{"formula": "titanium tantalum niobium carbide TiTa₂NbC₄", "sg": "P2/m, No. 10", "case": "neutral Nb monovacancy, 32-atom host supercell, chemical potentials taken from the elemental phases", "xc": "PET-OMAD-S (machine-learned potential)", "formation energy [eV]": 5.34}
{"formula": "TaNbVN3", "sg": "P3", "case": "neutral V vacancy, 36-atom cell, from the pure elements", "xc": "DFT (PBEsol)", "formation energy [eV]": 4.57}
{"formula": "MoSi₃C₄", "sg": "P3m1, No. 156", "case": "neutral Mo monovacancy, 32-atom host supercell, chemical potentials taken from the elemental phases", "xc": "DFT (r2SCAN)", "formation energy [eV]": 2.38}
{"formula": "sinoite (disilicon dinitride oxide)", "case": "neutral Si monovacancy, 30-atom host supercell, chemical potentials taken from the elemental phases", "xc": "DFT (PBE)", "formation energy [eV]": 12.57}
{"formula": "1T-platinum diselenide", "sg": "P3̄m1, No. 164", "case": "neutral H interstitial defect, +1.5% biaxial (0001) strain, 27-atom supercell, Pt-rich conditions", "xc": "PET-OMAD-S (machine-learned potential)", "remark": "doubtful: it includes the strain energy of another functional's geometry", "formation energy [eV]": 0.60}
{"formula": "KH₃F₄", "sg": "R3̄c, No. 167", "case": "neutral K monovacancy, 32-atom host supercell, chemical potentials taken from the elemental phases", "xc": "DFT (PBE)", "formation energy [eV]": 7.62}
{"formula": "intermetallic Pt₅Au₃", "sg": "I4/mmm, No. 139", "case": "neutral Pt monovacancy (next to 4 Au and 8 Pt), 32-site supercell, μ_Au at the Au-rich limit", "xc": "PET-MAD-S 1.6 (machine-learned potential)", "formation energy [eV]": 1.40}
{"formula": "YAl2", "sg": "Fd-3m", "case": "neutral O interstitial, 48-atom cell, Y-rich", "xc": "r2SCAN+D3(BJ)-ATM", "formation energy [eV]": -3.81}
{"formula": "NaCl-type barium sulfide", "case": "neutral O interstitial defect, 32-site supercell, μ_S at the S-rich limit", "xc": "MS2", "remark": "doubtful: it includes the strain energy of another functional's geometry", "formation energy [eV]": -1.25}
{"formula": "tin zinc oxide Sn₃ZnO₄", "sg": "Pmm2, No. 25", "case": "neutral Sn monovacancy (site 1 of 2), 32-atom host supercell, chemical potentials taken from the elemental phases", "xc": "PBEsol+D3", "remark": "doubtful: it includes the strain energy of another functional's geometry", "formation energy [eV]": 3.01}
{"formula": "intermetallic TaW₂", "sg": "Fmmm, No. 69", "case": "neutral Ta monovacancy, in-plane biaxial strain of -1.2%, (001) orientation (pseudocubic {110}), 36-atom simulation cell, Ta-rich growth conditions", "xc": "DFT (r2SCAN)", "remark": "doubtful: it includes the strain energy of another functional's geometry", "formation energy [eV]": 4.01}
{"formula": "Co2Ni3Al5", "sg": "Cmmm", "case": "neutral Al-on-Ni antisite (site 1 of 2), 40-atom cell, from the pure elements", "xc": "MACE-MPA-0 (machine-learned potential)", "formation energy [eV]": 1.73}
{"formula": "cadmium aluminum tin oxide Cd₃Al₂SnO₈", "sg": "Cm, No. 8", "case": "neutral O monovacancy (site 8 of 8), 28-atom host supercell, chemical potentials taken from the elemental phases", "xc": "DFT (r2SCAN)", "remark": "doubtful: it includes the strain energy of another functional's geometry", "formation energy [eV]": 2.37}
{"formula": "MgCl₂ (magnesium chloride)", "sg": "P4₂/mnm, No. 136", "case": "neutral Cl monovacancy, -1% biaxial (001) strain, 24-atom supercell, Mg-rich conditions", "xc": "DFT (PBE)", "formation energy [eV]": 1.54}
{"formula": "B₂NP", "sg": "P3m1, No. 156", "case": "neutral P-on-B antisite (4-fold site), 36-atom host supercell, chemical potentials taken from the elemental phases", "xc": "DFT (PBEsol)", "remark": "doubtful: it includes the strain energy of another functional's geometry", "formation energy [eV]": 5.20}
{"formula": "wurtzite aluminum phosphide", "case": "neutral O interstitial defect, 48-site supercell, μ_P at the P-rich limit", "xc": "DFT (PBE)", "remark": "doubtful: it includes the strain energy of another functional's geometry", "formation energy [eV]": -1.48}
{"formula": "TiP-type zirconium monoarsenide", "sg": "P6₃/mmc, No. 194", "case": "neutral Zr monovacancy, 32-site supercell, μ_As at the As-rich limit", "xc": "DFT (PBE)", "formation energy [eV]": 0.51}
{"formula": "C₃Si", "sg": "P4̄m2, No. 115", "case": "neutral Si-on-C antisite (next to 2 C and 2 Si), +1% biaxial (001) strain, 32-atom supercell, Si-rich conditions", "xc": "DFT (PBEsol)", "formation energy [eV]": 3.39}
{"formula": "Rb₂S (rubidium sulfide)", "sg": "Pnma, No. 62", "case": "neutral Rb monovacancy (3-fold site), 24-site supercell, μ_S at the S-rich limit", "xc": "PET-OMat-S+D3(BJ) (machine-learned potential)", "formation energy [eV]": 0.32}
{"formula": "intermetallic CaHfIrZn", "sg": "F4̄3m, No. 216", "case": "neutral Ca-on-Zn antisite, 32-atom host supercell, chemical potentials taken from the elemental phases", "xc": "DFT (PBEsol)", "formation energy [eV]": 1.82}
{"formula": "α-tellurium dioxide", "case": "neutral O monovacancy, 24-site supercell, μ_Te at the Te-rich limit", "xc": "PET-OMAD-S (machine-learned potential)", "formation energy [eV]": 1.09}
{"formula": "ordered Mg₀.₅Zn₀.₅O", "sg": "Cm, No. 8", "case": "neutral O monovacancy (site 5 of 8), 32-atom host supercell, chemical potentials taken from the elemental phases", "xc": "r2SCAN+D3(BJ)-ATM", "remark": "doubtful: it includes the strain energy of another functional's geometry", "formation energy [eV]": 5.32}
{"formula": "GeBi3SbTe7", "sg": "P3m1", "case": "neutral O interstitial, 36-atom cell, from the pure elements", "xc": "SevenNet-0 (machine-learned potential)", "remark": "doubtful: it includes the strain energy of another functional's geometry", "formation energy [eV]": -0.27}
{"formula": "gold lead phosphide Au₂PbP₂", "sg": "Cmcm, No. 63", "case": "neutral Au monovacancy (2-fold site), 30-atom host supercell, chemical potentials taken from the elemental phases", "xc": "DFT (PBEsol)", "formation energy [eV]": 1.07}
{"formula": "ordered Ba₀.₅Sr₀.₅O", "sg": "C2/m, No. 12", "case": "neutral Ba-on-Sr antisite, biaxially strained by -3.6% in the (112̄0) plane ({110} in cubic notation), cell of 36 atoms, elemental reference states", "xc": "DFT (PBEsol)", "remark": "doubtful", "formation energy [eV]": 0.59}
{"formula": "ordered MgS₀.₅Se₀.₅", "sg": "Cm, No. 8", "case": "neutral Se monovacancy (site 2 of 3), 36-atom host supercell, chemical potentials taken from the elemental phases", "xc": "PET-OMat-S (machine-learned potential)", "formation energy [eV]": 3.87}
{"formula": "In₂BP₂As", "sg": "I4̄m2, No. 119", "case": "neutral As-on-B antisite, 30-atom host supercell, chemical potentials taken from the elemental phases", "xc": "DFT (PBEsol)", "formation energy [eV]": -1.07}
{"formula": "Pt₂SSe₂Te", "sg": "P3m1, No. 156", "case": "neutral Pt monovacancy (next to 6 Se), 24-atom host supercell, chemical potentials taken from the elemental phases", "xc": "r2SCAN+rVV10", "remark": "doubtful: it includes the strain energy of another functional's geometry", "formation energy [eV]": 2.95}
{"formula": "WMo3N4", "sg": "P-3m1", "case": "neutral N vacancy (next to 3 Mo and 3 W), 32-atom cell, from the pure elements", "xc": "MACE-MPA-0 (machine-learned potential)", "formation energy [eV]": 1.41}
{"formula": "intermetallic ScCo₂", "sg": "Fd3̄m, No. 227", "case": "neutral Co monovacancy, 24-site supercell, μ_Co at the Co-rich limit", "xc": "PET-OMat-S (machine-learned potential)", "formation energy [eV]": 1.99}
{"formula": "CdHgPI", "sg": "Pmm2, No. 25", "case": "neutral Hg monovacancy, 32-atom host supercell, chemical potentials taken from the elemental phases", "xc": "MACE-MPA-0 (machine-learned potential)", "formation energy [eV]": 1.16}
{"formula": "TiSiO₄ (titanium orthosilicate)", "sg": "Pnc2, No. 30", "case": "neutral O monovacancy (next to 1 Si and 2 Ti), 24-atom host supercell, chemical potentials taken from the elemental phases", "xc": "WC", "formation energy [eV]": 5.90}